Simulation summary

[PET-OMat-S (machine-learned potential)] C2TaW (P-6m2, no. 187): V/N = 11.0 Å³ per atom
[DFT-PBEsol] C2MoTa (P-6m2, no. 187): lowest ω_opt(Γ) (< 0 if imaginary) = 159.5 cm⁻¹
[r2SCAN+rVV10] As4In5P(100) (I-4, no. 82), 14.3 Å thick layer (remark: doubtful: it includes the strain energy of another functional's geometry): γ_surf = 1.01 J m-2
[DFT-PBEsol] AlAs2Ga(11-20) (P3m1, no. 156), 8.1 Å thick layer: VBM depth below vacuum = 5.33 eV